Computed values

## layered hexagonal (held flat) AlN with Mg on 8.33% of the cation sites and Hf on 8.33% of the cation sites, clamped to the wurtzite phase's (0001) plane at +3% biaxial strain, one quasi-random Al40Mg4Hf4N48 cell
DFT (r2SCAN) results
remark: not checked against measurements
energy relative to the wz film: 141.1 meV per formula unit

## Ge(100)(2×1) with two H atoms per dimer (one on each Ge), etch step (*Ge)2(*GeH)GeF + HF(g) + NH3(g) → (*Ge)2GeF2 + *GeH2 + NH3(g) (HF breaking the Ge-Ge dimer bond, with NH3 as the proton's relay), periodic slab with a lateral area of 1.28 nm²
rev-vdW-DF2//r2SCAN+rVV10 results
remark: r2SCAN+rVV10 missed its lab check on barriers
forward barrier from the adsorbed state: 0.79 eV
overall activation barrier including desorption (largest uphill energy difference from any state to a later one): 0.79 eV

## HfSiO4 [I41/amd], Ni on Hf's site, net spin 3 μB at charge +1 and 2 μB at charge 0
DFT (r2SCAN) results
remark: the spin is unsure; such energies were too low in their lab check
vertical luminescence energy for conduction-band electron capture, initial defect charge +1: 4.59 eV
E_opt (vertical), hole photoionization to the valence band from charge +1: 1.41 eV

## polar orthorhombic hafnium(IV) oxide [Pca2₁], defect pair of N incorporated on the O sublattice and Sc incorporated on the Hf sublattice, charge +3, spin 1/2, on the O site with 3 Hf at a mean 2.10 Å, about C1 symmetry, nucleus: O with 4 Hf at 2.11 to 2.34 Å, 3.61 Å from the atom with the most spin
r2SCAN on HSE06 geometries results
remark: the electron may be partly the host's own; in a test radical the isotropic part was over 25% off the all-electron value
isotropic hyperfine parameter a for ¹⁷O: -4.05 MHz
anisotropic ¹⁷O hyperfine coupling constant b (A∥ = a + 2b): -1.85 MHz

## bare Ir(111), band of the antisymmetric deformation of CH3 bonded to Ir (mixed with the antisymmetric deformation of CH3 bonded to Pt; 2 modes per cell) at the reacting site after the step Pt(MeCp)Me3 → Pt(MeCp)Me2* + Me*, 1.0 nm² cell
rev-vdW-DF2 results
remark: such values missed their lab check in r2SCAN+rVV10; other bonds also changed, which the equation doesn't show; the product may have lower forms
harmonic vibrational frequency (intensity-weighted average): 1377 cm^-1

## HfB2 [P6/mmm], dissolved Fe, rich limits set by the pure elements or spontaneous vacancies, ignoring other compounds
optB86b-vdW on r2SCAN geometries results
remark: the same calculation in r2SCAN missed its lab check; may not be converged with the cell's size; this route is in doubt
equilibrium Ea for Hf-vacancy-assisted diffusion from the ground-state site, Hf-rich: 11.24 eV
Q (V_Hf mechanism, equilibrium, B-rich, from the most stable site): 6.58 eV

## SiH₃N(CH₃)₂ adsorbed on Co/Si-terminated CoSi(100) precovered with 3.2 Me-amd per nm², 1.56 nm² cell, Me-amd: N,N'-dimethylacetamidinate
rev-vdW-DF2 results
remark: this method missed its lab check on clean surfaces; it may split as it lands; an adsorbed state may be short-lived; the layer has a lower arrangement that the search missed; the clean surface's cell may differ in width
weakening of adsorption relative to the clean surface (positive if weaker): 1.55 eV

## tetragonal (P42/nmc) Hf0.5Zr0.5O2 with La on 12.5% of the cation sites and compensating vacancies on 3.12% of the O sites, clamped to the polar phase's (111) plane at +2% biaxial strain, in its own lowest orientation, one quasi-random Hf14Zr14La4O62 cell
DFT (LDA) results
remark: not checked against measurements; the tetragonal cell is distorted, and is tetragonal only on average
middle pseudocubic lattice parameter: 5.153 Å

## atomic O adsorbed on Rh(111) precovered with 6.0 P per nm², 1.01 nm² cell
RPBE//rev-vdW-DF2 results
remark: the same calculation in rev-vdW-DF2 missed its lab check on clean surfaces
formation energy (reference species: H₂O(g), H₂(g)): 0.13 eV
weakening of adsorption relative to the clean surface (positive if weaker): -0.48 eV

## TiH₂F₂ + BH₃ → TiH₃F + BH₂F (gas-phase ligand exchange)
PBE0-D3(BJ)//ωB97X-D3(BJ) results
remark: not checked against measurements
molar reaction enthalpy ΔrH at T = 298 K: 83.8 kJ mol⁻¹

## bixbyite In2O3 [Ia-3], Au on In's site, on the In site with 6 O neighbours at a mean 2.18 Å, net spin 0 μB at charge +2 and 1 μB at charge +1
HISS results
remark: one charge is never the lowest (negative U); such values missed their lab check
vertical luminescence energy for conduction-band electron capture, initial defect charge +2: 0.27 eV
vertical photoionization energy for electron emission from charge state +1: 3.22 eV

## amorphous In-Ga-O with In:Ga = 1:5, Ga atom (bonded to 4 O at 1.84 to 1.89 Å) (the 3rd highest in coupling of 3 such), melt-quench model no. 3, without defects
LAK on r2SCAN geometries results
remark: such values missed their lab check; a learned potential made the glass; the sign means little, as η is near 1
⁷¹Ga quadrupole coupling constant (C_Q): -16.0 MHz

## Ni(CH₂CHCH₂)₂* → Ni(CH₂CHCH₂)(CH₂CHCH)* + H* on δ-Ni₂Si(100) (axes b < a < c), Ni termination, 22.9 Ni per nm² precoverage, simulation cell of 1.05 nm² in the surface plane
rev-vdW-DF2 results
remark: this method missed its lab check on clean surfaces' barriers; the program warned about an electronic state
Ea,app (from the gas-phase reactant): -3.23 eV
transition-state destabilization relative to the clean surface, both energies referenced to the gas (positive = less stable): -0.94 eV

## SiCl₃I* → SiCl₃* + I* on Si/Ti-terminated Ti₅Si₃(0001)
RPBE//rev-vdW-DF2 results
remark: not checked against measurements; the program warned about an electronic state
reaction energy for separately adsorbed reactants and products: -2.28 eV

## SiCl₄ on the Si-terminated (111) facet of TiSi₂ (C54 structure) after preadsorption of 8.8 CH₃ per nm², simulation cell of 1.36 nm² in the surface plane
rev-vdW-DF2 results
remark: this method missed its lab check on clean surfaces; the surface itself rearranges; may include a further rebuilding of the surface
adsorption energy, with more negative values meaning stronger binding: -0.35 eV
weakening of adsorption relative to the clean surface (positive if weaker): 0.04 eV

## bare (0001)-oriented Ru, band of the antisymmetric C-H stretch of CH3 bonded to three Ru (one mode per cell) at the reacting site after the step AlMe2(OiPr) → AlMe(OiPr)* + Me*, lateral cell size 1.0 nm²
rev-vdW-DF2 results
remark: the product may have lower forms
average bond length for the stretching mode: 1.123 Å

## trigonal ditantalum carbide [P3̄m1], Fe incorporated on the Ta sublattice
RPBE on r2SCAN geometries results
atomic magnetic moment of iron: 2.20 μ_B

## tetragonal (P42/nmc) Hf₀.₅Zr₀.₅O₂ co-doped with 3.12 at.% Ga and 3.12 at.% P (cation basis), fully relaxed, single Hf₁₅Zr₁₅GaPO₆₄ SQS
DFT (r2SCAN) results
remark: the same calculation in r2SCAN+rVV10 missed its lab check
energy above the polar orthorhombic phase (Pca2_1): -24.5 meV per formula unit

## elementary step SiH₂I₂* → SiH₂I* + I* on the Si-precovered (7.6 per nm²) Si-terminated IrSi(011) surface, axes b < a < c, simulation cell of 1.57 nm² in the surface plane
r2SCAN+rVV10//rev-vdW-DF2 results
remark: not checked against measurements; the surface itself rearranges
reaction energy for separately adsorbed reactants and products: -1.28 eV

## CuAl2 [I4/mcm], free-standing 4.8 nm thick (110) film, 45 atomic layers, both faces Al-terminated and cut 1.35 Å above the next Al layer, 300 K, current along [001], by projection on atomic spheres
DFT (r2SCAN) results
fraction of the ballistic conductance carried by layer 43 from the top (Cu): 5.0 %
fraction of the ballistic conductance carried by layer 44 from the top (Al): 0.9 %
fraction of the ballistic conductance carried by layer 45 from the top (Al): 2.1 %

## amorphous In-Ga-Zn-O (In:Ga:Zn = 1:3:2), nearest metal to an H on metal at an O vacancy holding one H (charge -1; with two electrons trapped on metals)
HSE06 ΔSCF on r2SCAN geometries results
remark: not checked against measurements; a learned potential made the glass; some sites may ionize in a larger cell; some sites include a lasting rearrangement of the glass; most sites are probably less stable than at charge +1
1σ spread of the Ga 2p core-level binding-energy shift over 15 sites where that atom is Ga: 0.22 eV

## Si monovacancy near the interface between Si₃N₄ and Si(111), 4.6 Å into the Si from interface 1, at a site bonded to 4 Si
hybrid DFT (HSE06) results
remark: one site in one model
total spin moment in charge state +2: 0.00 μ_B
shortest Si-Si distance across the vacancy in charge state +2: 3.03 Å

## amorphous In-Ga oxide (In:Ga = 1:1), O atom (bonded to 3 Ga; 3.12 Å from the defect) at interstitial H (charge +1; as a hydroxyl; nearest metals Ga at 2.4 Å, In at 2.6 Å, In at 2.6 Å, In at 2.7 Å and In at 2.9 Å)
LAK on r2SCAN geometries results
remark: such values missed their lab check; a learned potential made the glass
C_Q (e²qQ/h) of ¹⁷O: 4.66 MHz

## zinc monoxide, B incorporated on the O sublattice, orientationally averaged, 1×10²⁰ cm⁻³ defects in the +3 charge state, B displaced on relaxation into an interstitial–vacancy-like pair, without phonon–carrier scattering
HSE06 (partly with r2SCAN force constants) + T-matrix and Boltzmann transport results
remark: the same calculation in r2SCAN missed its lab check on dopants that give free carriers; from a small supercell, whose images affect the defect strongly; the force constants are rough
κL (300 K, defect mass perturbation only): 54.0 W m⁻¹ K⁻¹

## additional magnesium atom in the amorphous HfO₂ matrix, charge state +2, averaged over cells
DFT (r2SCAN) results
remark: a learned potential made the glass
Q_Bader(Mg) at the initial minimum of the migration path: 1.75 e
total magnetic moment in the initial state of migration: 0.0 μ_B
minimum Mg–neighbour separation at the beginning of the migration path: 1.95 Å
E_strain of the glass (initial state of migration): 1.99 eV

## alpha-AlF₃ (011̄2) slab with one surplus AlF₃ formula unit on the surface, added Al atom (originally bonded to 5 F) carrying 2 CH3CN, lateral cell area of 1.92 nm²
r2SCAN+rVV10 results
remark: a state may be metastable
Bader charge on Al: 2.63 e
summed ligand Bader charge: 0.09 e
outward displacement Δz of the aluminum atom: 0.68 Å
minimum Al-surface bond length: 1.76 Å
remaining surface coordination of the Al atom, ligands excluded: 2

## additional germanium atom in the amorphous Si₂N₂O matrix, averaged over the lowest-energy site in each cell
DFT (r2SCAN) results
remark: not checked against measurements; a learned potential made the glass; the guest binds to a flaw of the glass in some cells
(+2/0) defect level above the top of the valence band: 1.00 eV

## gaseous CdF2, name: cadmium difluoride
binary-encounter-Bethe (BEB) theory on G0W0 levels//ωB97X-D3(BJ) results
remark: not checked against measurements
electron energy at the peak of the ionisation cross section: 112 eV

## Sn_In-F complex near the a-HfO₂/a-In₂O₃ interface, 6.6 angstroms inside the In₂O₃ (amorphous) from interface 1
hybrid DFT (HSE06) results
remark: one site in one model; includes a wider rearrangement of the stack; not checked against measurements
F binding energy relative to interstitial F 5.8 Å into a-In₂O₃, positive if bound, EF at the CBM of a-In₂O₃: -0.57 eV

## γ-InSe [R3m], interstitial Fe
hybrid DFT (HSE06) results
remark: a lower state may be missing; a further charge may be stable; this method missed its lab check
highest thermodynamically stable charge state: 2 e
q_min (lowest stable charge state): 0.00 e

## amorphous Ga-Zn-O with Ga:Zn = 1:2, Zn atom (neighbours O at 1.92, 1.92 and 2.05 Å; H at 1.63 Å; nearest metal Zn at 2.60 Å; 1.63 Å from the defect) at an O vacancy with one H 3.9 Å away (charge -1; as H on metal; the missing O was bonded to 4 Zn; the metals nearest to the vacant site are Zn at 1.6 Å, Zn at 1.8 Å, Zn at 1.9 Å, Zn at 2.1 Å and Zn at 2.9 Å)
r2SCAN ΔSCF results
remark: not checked against measurements; a learned potential made the glass; it may ionize in a larger cell; metals trap two of the electrons, and in HSE06 such forms are almost never as stable as charge +1; without the cell's charged background, about 0.2 eV higher per unit of positive charge
core-electron binding energy shift ΔCEBE of Zn 2p from the Zn mean in the defect-free film: -0.12 eV

## diamond cubic Si [Fd-3m], Pt on Si's site next to Sn on Si's site, charge +1, spin 1/2, about Cs symmetry, nucleus: Si with 3 Si at 2.34 to 2.36 Å and 1 Pt at 2.35 Å, with the most spin
hybrid DFT (HSE06) results
remark: the isotropic part lacks core polarization
²⁹Si principal hyperfine coupling constant (smallest in magnitude): -36.6 MHz
intermediate-magnitude principal value of the ²⁹Si hyperfine tensor: -37.2 MHz
²⁹Si principal hyperfine coupling constant of largest magnitude: -119 MHz